DFT results

With DFT-r2SCAN, we obtain for O vacancy in the vicinity of the a-SiO2/a-Al2O3 interface (site in the amorphous SiO2 film, 4.5 Å off interface 2, CN = 2 (Si)) (remark: one site in one model; a metastable level in HSE06; the same calculation in HSE06 missed its lab check) a +1/0 trap level above the valence band edge of amorphous Al2O3 of 2.21 eV.